Simulation summary

RuCl₂(CO)₂* ⟶ RuCl(CO)₂* + Cl* dissociation on the mixed Ru/Si-terminated (110) facet of RuSi (CsCl type)
functional: r2SCAN+rVV10//rev-vdW-DF2
remark: the same calculation in rev-vdW-DF2 missed its lab check; the saddle has no imaginary mode on a rigid slab
forward activation barrier from the adsorbed reactant: 0.78 eV

(101)-oriented α-cristobalite SiO₂ with 4.9 single surface silanol groups per square nanometer, etch step (*O)TiF3 + HF(g) → *OH + TiF4(g) (HF breaking the last Ti-O back bond; once the site has reacted with 2 HF; Ti in place of the reacting Si atom; the site also has a dative bond to *OH), computational cell spanning 1.63 nm² in the surface plane
functional: HSE06-D3(BJ)//r2SCAN+rVV10
calculated E_gap (thin slab, incl. surface states, before reaction): 5.86 eV
energy of the highest occupied state of the initial slab, referenced to vacuum: -9.14 eV
position of the slab's lowest empty level prior to reaction, with the vacuum level set to zero: -3.28 eV
calculated thin-slab energy gap at the reaction saddle point, taking surface states into account: 5.41 eV
calculated electronic gap of the thin product slab (surface states included, no gas-phase products present): 7.47 eV
vacuum-aligned highest occupied level of the product slab, free of gaseous products: -8.82 eV

bare TiN(100) surface, reaction RuO4 → RuO3* + O* at a full inhibitor layer of 1,2,4-triazole (bound by triazole → C2H2N3* + ½ H2; 5.6 per nm²), 1.78 nm² supercell, gas pressure 10 Pa
functional: transition-state theory on rev-vdW-DF2//r2SCAN+rVV10
remark: not checked against measurements; from a constrained structure, not a true saddle; the top may be a constrained point on the way into the layer; with estimated vibrations
log10 of the site-normalised net rate (s⁻¹) at 150 °C, parallel reactions not considered: -15.8
log10 of the site-normalised net rate (s⁻¹) at 250 °C, parallel reactions not considered: -12.6
log10 of the site-normalised net rate (s⁻¹) at 350 °C, parallel reactions not considered: -10.5

interstitial K solute atom in organically modified silicate glass (SiCOH) with two methyl groups to every three Si, in charge state +1, mean value across supercells
functional: DFT (r2SCAN)
remark: not checked against measurements; the glass is a bond-switching model
energy barrier to migrate 10 Å from the most stable site: 0.85 eV

tetragonal hafnium orthosilicate (HfSiO₄) (space group I4₁/amd, no. 141), substitutional boron impurity at the silicon site, charge 0, spin 1/2, about Cs symmetry, nucleus: O with 1 B at 1.63 Å and 2 Hf at 2.30 to 2.37 Å, with the most spin
functional: hybrid DFT (HSE06)
¹⁷O hyperfine coupling (A_xx + A_yy + A_zz)/3: -53.7 MHz
axial component of the ¹⁷O hyperfine tensor, (A∥ − A_iso)/2: -128 MHz
¹⁷O quadrupole coupling constant: -13.5 MHz
EFG asymmetry parameter η: 0.46
local spin population from Voronoi analysis: 0.860 electrons
l = 0 projected spin population in the atom's PAW sphere: 0.013 electrons

bare Cu(111), C atom (in C2H5Zn; bonded to 3 H and C) of reacted ZnEt2 (split into C2H5Zn (on Cu) and C2H5 (on Cu)), coverage 0.67 per nm²
functional: r2SCAN+rVV10
remark: other products may be lower
smallest bonded C–H distance: 1.09 Å
maximum C–H bond length: 1.10 Å
d(C–C): 1.53 Å
height relative to the topmost heavy atom of the surface before adsorption: 4.0 Å

polar orthorhombic (Pca21) HfO₂ with Sr on 3.12% of the cation sites and compensating vacancies on 1.56% of the O sites, film orientation (111), biaxial strain +1%, one Hf₃₁SrO₆₃ SQS, switching path: uniform, polar ↔ spacer layer swap
functional: DFT (r2SCAN)
remark: not checked against measurements
energy of the polarization-reversed state with respect to the starting state, for a fixed dopant arrangement: 15.6 meV per formula unit
spontaneous polarization P_s (half the switched charge along c): 45.7 μC/cm²

the reaction CH3C(C)OH* → CH3CC* + OH* on Ru(0001)
functional: harmonic transition-state theory on RPBE//rev-vdW-DF2
log10 of the forward rate coefficient in s⁻¹ at 200 °C: 4.8
log10 of the forward rate coefficient in s⁻¹ at 300 °C: 6.2
log10 of the forward rate coefficient in s⁻¹ at 400 °C: 7.2
log10 of the site-normalized backward rate constant in s⁻¹ at unit coverages, 300 °C: 4.2

the asymmetric 48.2° grain boundary (5 -7 1)/(-1 -1 1) (Σ15) in CsCl-type RuAl
functional: DFT (r2SCAN)
remark: not checked against measurements
GB energy: 1.72 J m⁻²

F⁺ fragment ion production via e⁻ + NbF₄Cl → NbF₃Cl + F⁺ + 2e⁻ in the gas phase
functional: PBE0-D3(BJ)//ωB97X-D3(BJ)
remark: not checked against measurements
thermochemical reaction threshold ΔE(0 K): 22.42 eV

hydroxylated monoclinic HfO2(-111), with 2.3 terminal OH and 2.3 bridging OH per nm², reaction O-H* + O-MoO2Cl* → (O)2MoO2* + HCl (later ligand exchange; following O-H* + MoO2Cl2 → O-MoO2Cl* + HCl; the grafted Mo is bonded to two O of the surface), 1.31 nm² cell
functional: r2SCAN+rVV10
remark: the saddle may be that of another motion
zero-point correction to the activation barrier: -0.13 eV

cerium-doped Hf₀.₅Zr₀.₅O₂ in the polar Pca2_1 phase, Ce on 6.25% of cation sites, (111) film with ε_xx = ε_yy = +2% in the film plane, one Hf₁₅Zr₁₅Ce₂O₆₄ SQS supercell, homogeneous reversal via space group Pbcm, O atoms traversing the cation planes
functional: DFT (PBEsol)
remark: the same calculation in r2SCAN+rVV10 missed its lab check; real films switch at far lower fields
intrinsic coercive field from max. dE/dP along the path, forward switching: 16.1 MV/cm
backward intrinsic coercive field (maximum-slope estimate from the switching path): 16.3 MV/cm

gas-phase electron-impact dissociative ionization e + InBr₂ → InBr⁺ + Br + 2e
functional: ωB97M-V//ωB97X-D3(BJ)
remark: not checked against measurements
thermochemical reaction threshold ΔE(0 K): 10.60 eV

yttrium-doped ZrO₂, monoclinic P21/c polymorph, 6.25% cation-site substitution, 1.56% of O sites vacant as compensation, in-plane lattice fixed to the polar phase's (111) plane at +1% biaxial strain, most stable orientation of this phase, one Zr₃₀Y₂O₆₃ special quasirandom structure
functional: DFT (PBEsol)
remark: not checked against measurements
total energy difference with respect to the Pca2_1 ferroelectric film: 27.7 meV per formula unit

gas-phase dissociative ionization e⁻ + Hf(NH2)2(NMe2) → Hf(NH2)(NMe2) + NH2⁺ + 2 e⁻
functional: B2GP-PLYP-D3(BJ)//ωB97X-D3(BJ)
remark: not checked against measurements
thermochemical reaction threshold ΔE(0 K): 15.35 eV

β-Si₃N₄ (0001) facet functionalized with NH₂ at 6.0/nm² and NH at 6.0/nm², Cl atom (in Cl2Si; bonded to Si; one of 2 alike) of the adsorbed product of the step N-SiCl3* + H → N-SiCl2* + HCl (earlier: SiCl4 binds at N-H and loses Cl as HCl), areal coverage of 0.67 per square nanometer
functional: r2SCAN ΔSCF on r2SCAN+rVV10 geometries
remark: its lab check passed, but had no case like this; the product may have lower forms
binding energy E_b of the chlorine 2p3/2 level with respect to the vacuum level of the surface without adsorbates (calibrated to one measured line): 204.04 eV

non-crystalline In–Ga–Zn oxide with [In]:[Ga]:[Zn] = 3:1:2, H atom (neighbours Zn at 1.90 Å (which has 4 O), In at 2.08 Å (5 O), In at 2.44 Å (5 O); nearest O at 2.27 and 2.30 Å) with the most spin in its sphere at interstitial H (charge 0; as H on metal; nearest metals Zn at 1.9 Å, In at 2.1 Å, In at 2.4 Å, Zn at 2.8 Å and In at 3.3 Å)
functional: HSE06 on r2SCAN geometries
remark: a learned potential made the glass; the structure isn't a minimum in HSE06; this form is never the stable one in HSE06
site-projected s spin magnetisation (PAW sphere): 0.233 electrons

Si vacancy near the pseudomorphic Si₀.₅Ge₀.₅/Si(001) interface, 0.7 Å into Si₀.₅Ge₀.₅ from interface no. 1, site having 2 Ge and 2 Si atoms as bonding partners
functional: hybrid DFT (HSE06)
remark: one site in one model
total spin moment in charge state -2: 0.00 Bohr magnetons
closest Si–Si distance across the vacancy at charge -2: 2.67 Å

amorphous TiO₂ with 4.1 OH per 100 Å² of surface, reaction AcOH → OAc* + H* (by O-H scission; AcOH = acetic acid), 1.46 nm² supercell, gas pressure 10 Pa
functional: transition-state theory on HSE06-D3(BJ)//r2SCAN+rVV10
remark: r2SCAN+rVV10 missed its lab check on sticking probabilities; one patch of a glass that a learned potential made; the product can fall back, so it assumes a further step that takes 1 s; with estimated vibrations
log10 of the site-normalised net rate (s⁻¹) at 150 °C, parallel reactions not considered: -2.4
log10 of the site-normalised net rate (s⁻¹) at 250 °C, parallel reactions not considered: -3.9
log10 of the site-normalised net rate (s⁻¹) at 350 °C, parallel reactions not considered: -5.6
log10 of the site-normalised net rate (s⁻¹) at 450 °C, parallel reactions not considered: -6.8

InGaZnO₄ in a low-density amorphous state at 5.24 g/cm³, O atom (bonded to 2 In and 1 Ga; 2.93 Å from the defect) at an O vacancy holding one H (charge -1; as H on metal; the missing O was bonded to 2 Ga and 1 Zn; nearest metals Ga at 1.4 Å, Ga at 1.4 Å, Zn at 1.9 Å, Ga at 3.8 Å and In at 3.8 Å)
functional: DFT (r2SCAN)
remark: such values missed their lab check; a learned potential made the glass; metals trap two of the electrons, and in HSE06 such forms are almost never as stable as charge +1
¹⁷O quadrupole coupling constant (C_Q): 4.90 MHz
EFG asymmetry parameter η: 0.58

unmodified molybdenum (110), ordered monolayer of the thiol C11H24OS (R-SH → RS* + ½ H2, R = 11-hydroxyundecyl), packing density 3.58 molecules/nm², 1 per supercell
functional: rev-vdW-DF2
remark: this kind of calculation missed its lab check; such changes were mostly too negative
work function change upon coating: -1.37 eV

initially clean NiAl(110) after adsorption of 4.3 S atoms per nm², simulation cell with a 0.92 nm² cross-section parallel to the surface
functional: RPBE//r2SCAN+rVV10
remark: r2SCAN+rVV10 missed its lab check on level shifts
work function: 4.89 eV
change in surface work function compared with the surface before modification: 0.27 eV

gaseous SiH3(NH2)
functional: PBE0-D3(BJ)
dipole moment of the molecule, μ: 1.26 D
highest occupied molecular orbital (HOMO) energy: -7.46 eV
calculated HOMO–LUMO gap: 7.09 eV
zero-point correction: 131.9 kJ/mol
standard absolute molar entropy, 298 K: 264 J/(mol K)
calculated harmonic wavenumber of the strongest IR absorption band: 978 cm-1

gas-phase HCO⁺ formation via e⁻ + CF₃CHO → CF₃ + HCO⁺ + 2e⁻, parent molecule: trifluoroacetaldehyde
functional: r2SCAN-D4//ωB97X-D3(BJ)
thermochemical reaction threshold ΔE(0 K): 11.68 eV

Si(110), with one F on each top Si atom, etch step (*Si)SiF3 + HF(g) → *SiH + SiF4(g) (HF breaking the last Si-Si back bond; once the site has reacted with 2 F2), 1.25 nm² cell
functional: rev-vdW-DF2//r2SCAN+rVV10
remark: not checked against measurements; may include the relief of strain in an etched pit
E(separated products) − E(separated reactants): -2.47 eV
energy of reaction from infinitely separated reactants to surface-bound products prior to desorption: -2.58 eV
energy required to desorb the volatile reaction product: 0.11 eV

Si0.5Ge0.5(100), with OH on each dimer's Si and H on its Ge, on alternate sides of the row, band of the O-H stretch of OH bonded to Si (4 modes per cell), cell covering 1.2 square nanometres
functional: DFT (PBEsol)
remark: not checked against measurements; one random arrangement of the alloy; rough, from few k-points
infrared intensity per cell, sum of the two in-plane polarizations: 260 km/mol

non-crystalline In–Ga–Zn oxide with [In]:[Ga]:[Zn] = 5:1:3, Zn atom (neighbours O at 1.89, 2.03 and 2.24 Å; nearest metal Zn at 2.93 Å; 1.79 Å from the defect) with the most spin in its sphere at an O vacancy (charge +1; the missing O was bonded to 3 In and 1 Zn; nearest metals Zn at 1.8 Å, In at 2.2 Å, In at 2.3 Å, In at 2.5 Å and In at 3.6 Å)
functional: HSE06 on r2SCAN geometries
remark: not checked against measurements; a learned potential made the glass; it may ionize in a larger cell; the isotropic part lacks core polarization; this form is never the stable one in HSE06
⁶⁷Zn isotropic hyperfine parameter A_iso: 393 MHz
⁶⁷Zn hyperfine tensor eigenvalue closest to zero: 384 MHz
intermediate-magnitude ⁶⁷Zn A-tensor principal component: 386 MHz
⁶⁷Zn hyperfine coupling A_zz (largest-magnitude principal value): 410 MHz

tetragonal copper dialuminide (CuAl₂) (space group I4/mcm, no. 140), Ge dissolved, rich conditions defined by equilibrium with the elemental solids or by vacancy formation energies falling to zero, other intermetallic or compound phases disregarded
functional: RPBE on r2SCAN geometries
remark: the same calculation in r2SCAN missed its lab check
equilibrium E_a for Al-vacancy-assisted diffusion from the ground-state site, Cu-rich: 1.57 eV
activation energy for Al-vacancy-mediated diffusion at equilibrium under Al-rich conditions, referenced to the most stable site: 1.80 eV

YNiAl2 (space group Cmcm), r2SCAN structure, axes a < c < b
functional: LAK
⟨v_F⟩: 5.68 ×10⁵ m/s

surface dissociation step CH₃CH(CH₂)CH₃* + * → CH₃C(CH₂)CH₃* + H* on Al/Co-terminated CoAl(110)
functional: optB88-vdW//rev-vdW-DF2
remark: the same calculation in rev-vdW-DF2 missed its lab check
forward activation barrier from the adsorbed reactant: 0.26 eV

antiparallel bilayer of PtSe2 on ZrS2 midway between AbC AcB and AbC BaC stacking, stacking written from the bottom layer up, anion sites capitalized, lattice mismatch fully accommodated by strain
functional: HSE06-D3(BJ) on r2SCAN+rVV10 geometries
remark: not checked against measurements
potential step ΔV (upper minus lower vacuum): -21.6 mV

OH-terminated α-Al₂O₃(0001) with a bridging OH density of 15.3 nm⁻², ordered monolayer of the aminosilane C15H35NSi (O-H* + R-SiMe2(NMe2) → O-SiMe2R* + HNMe2, R = undecyl), packing density 2.04 molecules/nm², 2 per supercell
functional: rev-vdW-DF2
remark: this kind of calculation missed its lab check; such changes were mostly too negative
ΔWF upon coating (vacuum-level offset, band bending not included): 0.27 eV